Calculated properties

HSE06 on r2SCAN+rVV10 geometries run on SnS2/In2Te3 heterobilayer with polar α-In2Se3-type In2Te3, (2×2)/(√3×√3)R30° supercell, polar layer strained to match, polarization pointing away from SnS2 on its octahedral side (remark: not checked against measurements) finished: calculated VBM–CBM gap = 0.79 eV